Simulation summary

We ran r2SCAN+rVV10 on perovskite CaTiO3 with 1 La for Ca and 1 Li for Ca in 8 formula units (lowest arrangement found, stress-free, space group Pm, pseudocubic axes a ≤ b ≤ c) (remark: this method missed its lab check; the perovskite cell's tilts and polarity may come from its cation order; the cell is polar, so this may be a frozen ferroelectric's response) and found that its soft-mode frequency along the a axis is 101 cm^-1, its soft-mode frequency along the b axis is 104 cm^-1, its frequency of the soft mode polarized along c is 213 cm^-1, its relative contribution of the soft mode to the lattice dielectric constant along a is 0.27, its soft-mode dielectric strength normalised to the sum over all polar phonons (E ∥ b) is 0.18 and its c-axis soft-mode contribution normalized to the c-axis ionic dielectric constant is 0.21.

When perovskite-phase BaTiO3 with C occupying 1 of the Ti sites in 8 formula units (equilibrium R3m lattice, pseudocubic axes a, b, c from shortest to longest) is calculated with DFT-LDA (remark: the same calculation in r2SCAN+rVV10 missed its lab check; functionals give different forms of the perovskite cell; the cell is polar, so this may be a frozen ferroelectric's response), the soft-mode frequency along the a axis is 155 cm^-1, the soft-mode frequency along the b axis is 155 cm^-1, the frequency of the soft mode polarized along c is 155 cm^-1, the relative contribution of the soft mode to the lattice dielectric constant along a is 0.11, the soft-mode dielectric strength normalised to the sum over all polar phonons (E ∥ b) is 0.11 and the c-axis soft-mode contribution normalized to the c-axis ionic dielectric constant is 0.11.